{"formula": "orthorhombic Li₃B₂N₂", "sg": "#71", "case": "(001) slab", "xc": "r2SCAN+rVV10", "surface energy [J/m^2]": 0.64}
{"formula": "trigonal Bi₄GeTe₄", "sg": "#164", "case": "(101̄1) slab", "xc": "r2SCAN+D4", "surface energy [J/m^2]": 0.44}
{"formula": "monoclinic Cr₂Li₄Si₃O₁₀", "sg": "#15", "xc": "r2SCAN+U", "cell volume per atom [Å3/atom]": 10.9}
{"formula": "Fe17O18", "sg": "P-1", "xc": "r2SCAN+U+rVV10", "cell volume per atom [Å3/atom]": 10.2}
{"formula": "Ag3Ge2Si3P6", "sg": "I-43m", "xc": "DFT (r2SCAN)", "E_form [eV/atom]": -0.15}
{"formula": "B2SO6", "sg": "R32", "case": "(12-32) surface", "xc": "r2SCAN+rVV10", "surface energy [J/m^2]": 0.24}
{"formula": "orthorhombic PtRe₅B", "sg": "#63", "xc": "DFT (r2SCAN)", "magnetic moment [μ_B/atom]": 0.00}
{"formula": "tetragonal Al₂Ca₃Te₂O₁₂", "sg": "#142", "xc": "DFT (r2SCAN)", "B0 [GPa]": 98}